Computed values

crystal	symmetry	case	theory	remark	result
wurtzite GaN	P63mc	F on N's site, charge +1, spin 1/2, about Cs symmetry, nucleus: Ga with 3 N at 1.95 Å, with the most spin	PBEsol on HSE06 geometries	this charge is never the stable one	⁶⁹Ga quadrupolar coupling constant C_Q 38.4 MHz; integrated spin magnetization in the atom's Voronoi volume 0.297 electrons
amorphous form of InGaZnO4	-	O atom (bonded to 1 Ga and 2 Zn; to 2 Ga and 2 Zn without the defect; 3.06 Å from the defect) at an O vacancy (charge +2; the missing O was bonded to 1 Ga and 3 Zn; nearest metals Zn at 2.1 Å, Zn at 2.6 Å, Zn at 2.7 Å, Ga at 2.9 Å and In at 3.5 Å)	r2SCAN	not checked against measurements; a learned potential made the glass; without the cell's charged background, about 0.2 eV higher per unit of positive charge; with the core hole its sign may differ	O 1s binding energy shift in the initial-state approximation, relative to the O mean in the pristine film -0.34 eV; initial-state O 1s core-level binding energy shift relative to the same atom in the defect-free structure -0.51 eV
a-InGaZnO (In:Ga:Zn = 10:1:1)	-	O atom (bonded to 4 In; 3.58 Å from the defect) at an O vacancy (charge 0; the missing O was bonded to 4 In; nearest metals In at 1.7 Å, In at 2.3 Å, In at 2.6 Å, In at 2.7 Å and Ga at 3.4 Å)	HSE06 on r²SCAN geometries	such values missed their lab check; a learned potential made the glass; it may ionize in a larger cell	¹⁷O quadrupole coupling constant (C_Q) 2.43 MHz
Cl-covered Mo(110) (3.6 Cl atoms per nm² on the terrace)	-	etch step *MoCl3 + *Cl → MoCl4(g) (the Mo is an adatom, and takes Cl from the terrace), 1.12 nm² cell	r²SCAN+rVV10	not checked against measurements; a structure isn't fully relaxed	ΔE_r for forming the adsorbed products, before they desorb 0.17 eV
aqueous [FeCl(OH)(H2O)4]⁺ ion	-	octahedral, sextet	B3LYP-D4/C-PCM with no outer waters	-	bond distance d(O–H) for the H with the most positive atomic charge 0.972 Å; zero-point vibrational energy 293.8 kJ mol⁻¹; Fe coordination number 6
bare (111) surface of Cu2O	-	ordered monolayer of the phosphonic acid C10H6F17O3P (R-PO(OH)2 → RPO3H* + H*, R = 1H,1H,2H,2H-perfluorodecyl, H* on a surface anion)	rev-vdW-DF2	not checked against measurements; a non-stoichiometric surface may be more stable; a small difference, which magnifies errors; at one density or more, a proton has passed between the heads, so the equation gives their average form; at one density or more, includes a rearrangement of the surface; at one density or more, protons moved, so the layer isn't quite the equation's product	energy change per molecule added on taking the packing density from 1.61 to 2.15 per nm² (negative if energy is released) -3.3 eV
a-InGaZnO (In:Ga:Zn = 1:3:2)	-	O atom (neighbours Ga at 1.83 Å (which has 4 O), Zn at 1.89 Å (4 O), Zn at 1.91 Å (4 O); 2.87 Å from the defect) at an O vacancy (charge +1; the missing O was bonded to 2 Ga and 2 Zn; nearest metals Zn at 1.4 Å, Ga at 1.8 Å, Zn at 2.3 Å, Ga at 2.3 Å and Ga at 3.4 Å)	r2SCAN	a learned potential made the glass; this form is never the stable one in HSE06	site-projected s spin magnetisation (PAW sphere) 0.004 electrons; p contribution to the atom's net spin in its projector augmented-wave (PAW) sphere 0.062 electrons
Ru(0001) (clean) vs. a-TiO2 (4.1 OH nm⁻²)	-	initial uptake of tetrakis(dimethylamido)titanium after the inhibitor (dimethylamino)trimethylsilane (100 Pa; a full layer wherever it stays), precursor at 10 Pa	transition-state theory on r²SCAN+rVV10 (no better than guessing on published processes)	this method missed its lab check on sticking probabilities; first steps on ideal surfaces, not a film's selectivity; one patch of a glass that a learned potential made; the limits are for a further step that takes 1 s or no time; this approach missed its lab check on selectivity; uptake on Ru(0001) may be too high; uptake on TiO2 is rough	lower limit of the common logarithm of the Ru(0001)-to-TiO2 uptake-rate ratio at 150 °C 15.4; lower limit of the common logarithm of the Ru(0001)-to-TiO2 uptake-rate ratio at 250 °C 12.5; lower limit of the common logarithm of the Ru(0001)-to-TiO2 uptake-rate ratio at 350 °C 10.6; upper estimate of log10 of the uptake rate on Ru(0001) relative to TiO2 at 150 °C 16.9; upper estimate of log10 of the uptake rate on Ru(0001) relative to TiO2 at 250 °C 13.8; upper estimate of log10 of the uptake rate on Ru(0001) relative to TiO2 at 350 °C 11.7
scandium monosilicide	Cmcm, no. 63	N substituting for Si in an off-center position	r2SCAN	-	relaxation volume in a 192-site supercell -3.1 Å³; shortest defect–Sc distance 2.02 Å; off-centre displacement of the N defect atom from its site 0.88 Å; net atomic charge of the N defect atom from Bader analysis -1.82 e
WRh3	P63/mmc, no. 194	(10-11) top surface, current in that plane and perpendicular to [-12-10], single crystal with fully diffuse surfaces	r²SCAN + a Boltzmann size-effect model	not checked against measurements; its bulk resistivity comes from a calculation that missed its lab check	line resistivity at 295 K (5 nm CD, aspect ratio 1) 46.1 uOhm cm; line resistivity at 295 K (10 nm CD, aspect ratio 1) 33.4 uOhm cm; line resistivity at 295 K (20 nm CD, aspect ratio 1) 27.0 uOhm cm
oxygen interstitial (O_i) in a-In-Ga-Zn-O with In:Ga:Zn = 2:1:2	-	at a site where it rests at charge 0 as a peroxide ion, with O bonded to Zn at 1.99 Å, Zn at 1.99 Å, and O bonded to Zn at 1.96 Å, In at 2.24 Å, Fermi level at the conduction band minimum, against ½O2	r2SCAN	a learned potential made the glass; not checked against measurements, and a related check on crystals missed; a single hole may be bound too weakly; one site in one model; a lower form of another sort isn't counted	E^f (q = -1) 0.30 eV
Cl_ad on the Si-terminated surface of (210)-oriented HfSi (cell edges b < c < a)	-	-	RPBE//rev-vdW-DF2	the same calculation in rev-vdW-DF2 missed its lab check on binding energies	ΔG_ads (harmonic approximation, 200 °C, 10 Pa) -2.69 eV; ΔG_ads (harmonic approximation, 300 °C, 10 Pa) -2.49 eV; ΔG_ads (harmonic approximation, 400 °C, 10 Pa) -2.29 eV
unsaturated bond on Si coordinated by two Si atoms and one Ge atom close to where nitrided SiO2 meets the (110) surface of Si0.75Ge0.25 strained to fit Si	-	0.9 Å into the Si0.75Ge0.25 from interface 2, total charge 0, reaction: Si• + H2 → Si-H + H	LC-ωPBE + transition-state theory with a kT/h prefactor	one path at one site in one model; the released atom ends up bonded, not free; the same calculation in HSE06 missed its lab check	log₁₀ of the forward reaction rate (s⁻¹) including zero-point energy at 125 °C -2.9; log₁₀ of the forward reaction rate (s⁻¹) including zero-point energy at 400 °C 3.8; log10(k_rev/s⁻¹) with zero-point energy correction at 125 °C 1.0; log10(k_rev/s⁻¹) with zero-point energy correction at 400 °C 6.1
gas-phase dissociation Cu(OH)(Me-amd) → Cu(OH) + Me-amd	-	Me-amd: N,N'-dimethylacetamidinato	r²SCAN-D4//ωB97X-D3(BJ)	not checked against measurements	D_0 2.96 eV
polar orthorhombic (Pca21) HfO2 with Te on 6.25% of the cation sites	-	stress-free, one quasi-random Hf30Te2O64 cell, uniform polarization reversal with oxygen crossing the cation planes, through Pbcm	HSE06 on r²SCAN+rVV10 geometries	not checked against measurements	barrier height for polarization switching 201.8 meV per formula unit
gaseous Ru(CO)2(CNMe)	-	name: dicarbonyl(methyl isocyanide)ruthenium	r²SCAN-D4//ωB97X-D3(BJ)	-	electronic energy difference (triplet minus singlet) 0.30 eV
the gas-phase dissociative ionization e⁻ + Mo(tBu)F5 → Mo(tBu)F4⁺ (as loosely held pieces) + F + 2 e⁻	-	-	B2GP-PLYP-D3(BJ)//ωB97X-D3(BJ)	not checked against measurements	thermodynamic energy threshold E_thr at 0 K 11.45 eV
Ru(cymene)(tmm) adsorbed on Ru(0001)	-	cymene: p-cymene, tmm: trimethylenemethane	detailed balance with unit sticking on rev-vdW-DF2	this method missed its lab check on binding energies	log10 of the desorption rate constant in s⁻¹ at 200 °C -1.1; log10 of the desorption rate constant in s⁻¹ at 300 °C 2.3; log10 of the desorption rate constant in s⁻¹ at 400 °C 4.6
gaseous AlH(OH)⁺	-	singlet, cation of: hydrido(hydroxo)aluminium	ωB97X-D3(BJ)	-	zero-point energy correction 0.527 eV; minimum harmonic frequency ω_min 234 cm⁻¹; highest harmonic frequency 3986 cm⁻¹
ZnF2 (110) surface	-	reaction Zn(NMe2)2* → Zn vacancy + Zn(NMe2)2(g) at a top Zn atom (originally bonded to 5 F), 1.65 nm² cell	r²SCAN+rVV10	not checked against measurements; a state may be metastable	etch product desorption energy 3.28 eV
amorphous SiO2 with one OH group to six Si (modelled as Si36O75H6)	-	reaction Si-OH + H2O → Si-OH + H2O of one molecule with one Si-OH bond, at one 1.62 Å bond picked as typical, with the attacked Si bonded to 4 O, and the leaving O to 1 H and 1 Si at an angle of 118° to the bond	r²SCAN on r²SCAN+rVV10 geometries	barely checked against measurements; the glass is a bond-switching model; probably about 0.2 eV too low, to judge by coupled cluster on molecules; the highest of 2 saddles	E(TS) − E(free molecule) − E(empty glass) 1.10 eV; barrier height from the molecule's lowest-energy configuration adjacent to the bond 1.47 eV
clean (110) surface of RuAl	-	Cl atom (bonded to Al and 2 Ru of the surface) of reacted HCl (split into Cl (on Al and Ru) and H (on Ru)), coverage 1.00 per nm²	RPBE ΔSCF on r²SCAN+rVV10 geometries	not checked against measurements; other products may be lower	Cl 2p3/2 binding energy shift relative to Cl bonded to H in gas-phase HCl (work function of the adsorbate-free surface added) -3.97 eV
the gas-phase dissociative electron attachment e⁻ + GaH(OtBu) → Ga(OtBu) + H⁻	-	-	B2GP-PLYP-D3(BJ)//ωB97X-D3(BJ)	not checked against measurements	thermodynamic energy threshold E_thr at 0 K 0.48 eV
HF adsorbed on a bare NiSi(010) slab, Pnma convention with the shortest lattice constant along b	-	coverage 0.89 per nm², intact	RPA@PBEsol//r²SCAN+rVV10	not checked against measurements; the thin slab distorts; the surface is metastable, as it has a lower form; at best metastable, as a reacted form is lower in r2SCAN+rVV10	E_ad (negative values indicate attraction to the surface) -0.11 eV